Simulation summary

According to PBEsol, Fe2Co3MnNi2 (space group Pmmm) has a computed E_gap of 0.00 eV.
At the SevenNet-0+D3(BJ) (machine-learned potential) level, the (110) facet of cubic AlAs (6.1 Å film) shows a surface energy per unit area of 0.85 J/m2.
At the PBEsol level, the (100) facet of monoclinic MoP₂ (space group C2/m, no. 12) (14.9 Å film) shows a N(E) within ~0.2 eV of EF of 0.354 states/eV per atom.
According to PBE+D3(BJ), trigonal ZrSeTe (space group P3m1, no. 156) has a N(E) within ~0.2 eV of EF of 0.258 states/eV per atom and a mean Fermi velocity ⟨vF⟩ of 4.264 10⁵ m/s.
At the PBE+D3(BJ) level, monoclinic Hf₂ZrSe₆ (space group C2/m, no. 12) shows a formation energy of -1.34 eV atom⁻¹.
According to PBEsol, CoIr2Al3 (space group P-3m1) has a formation energy of -0.84 eV atom⁻¹.
At the PBEsol level, a (100) surface slab of InSb (about 14 Å thick, with As for the outermost Sb) shows a mean nearest-neighbour (NN) spacing of 2.855 angstrom, a geometric thickness (center to center of the outermost atoms) of 10.72 angstrom and a substituent–host NN distance in the slab of 2.752 angstrom.
According to PBE+D3(BJ), monoclinic WSeS (space group C2/m, no. 12) has a volume per atom of 18.7 Å^3/atom.